| crystal | symmetry | functional | mean atomic volume [Å^3/atom] |
|---|---|---|---|
| Rb2SeI6 | Fm-3m | DFT-LDA | 36.2 |